Computed values

With r2SCAN+D3(BJ), we obtain for CdHgO2 (space group P21/c) (2 + 2 superlattice) a theoretical density of 10.05 g/cc, an avg. NN distance r_NN of 2.217 Å, a cell parameter a of 10.19 Å, a lattice parameter b of 3.353 Å, a unit cell dimension c of 6.672 Å and a lattice parameter β (conventional cell) of 90.28 deg.

In experiments on Ag (Fm-3m), the bulk modulus is 100 GPa (approximate value). With r2SCAN, we obtain for hcp Ag (space group P6₃/mmc) a bulk modulus B_0 of 102 GPa.

With r2SCAN, we obtain for Cu2C2N2SeS (space group Pm) (3 + 3 superlattice) a hole effective mass (harmonic mean over directions) of 0.640 m_0.

With HSE06, we obtain for AgGa2S3Br (space group Cm) a cell parameter a of 12.71 Å, a lattice parameter b of 3.709 Å, a unit cell dimension c of 7.306 Å, a theoretical density of 4.130 g/cc, an avg. NN distance r_NN of 2.312 Å and a lattice parameter β (conventional cell) of 98.60 deg.

With HSE03, we obtain for trigonal Ga₂Pt₄VZr (space group P-3m1) (2:2 superlattice) a theoretical electronic band gap of 0.00 eV.

Calculations on A15 Nb₃Sb with OFR2 yield a formation energy of -0.33 eV atom⁻¹.

With MACE-MPA-0 (machine-learned potential), we obtain for SrEuCa2Mg2P2As2 (space group Cm) (1 + 1 superlattice) a cell volume per atom of 25.6 A^3/atom.

Calculations on Hf4Os2Al3In3 (space group P-3m1) (2 + 2 superlattice) with PET-OMAD-S (machine-learned potential) yield a VRH shear modulus G of 69.51 GPa, an E_VRH of 179.2 GPa, a ν_VRH of 0.289, a longitudinal sound velocity v_l (polycrystalline) of 4.487 km/s, a polycrystalline shear wave velocity of 2.445 km/s and a Debye temperature derived from elastic moduli of 309.3 K.